Computed values

Compound & Space group & Case & Method & Remark & Result \\
\hline
monoclinic hafnium oxide & P2$_1$/c & substitutional Br impurity at the O site ($\mathrm{Br_{O}}$), in its lowest form at each charge & HSE & the supercell may bias an open shell's anisotropy; not checked against measurements & lowest eigenvalue of the elastic dipole tensor in charge state 0 (positive for lattice expansion) 5.0 eV; intermediate eigenvalue of the elastic dipole tensor in charge state 0 (positive for lattice expansion) 11.0 eV; largest principal value of the elastic dipole tensor in charge state 0 (positive for lattice expansion) 27.1 eV \\
4H-silicon carbide & P6$_3$mc & P–vacancy complex ($\mathrm{P_{Si}}$–$\mathrm{v_{C}}$), in its lowest form at each charge & r²SCAN & not checked against measurements & algebraically smallest eigenvalue of P$_{ij}$, the elastic dipole tensor, in the +1 charge state with E$_F$ at the valence-band edge (positive if the crystal expands) -10.0 eV; intermediate principal component of the defect elastic dipole in charge state +1, Fermi energy at the valence-band maximum, positive for a defect that expands the host -10.0 eV; P$_{max}$(q = +1, E$_F$ = E$_{VBM}$), largest eigenvalue of the elastic dipole tensor (positive = expansion) 12.5 eV \\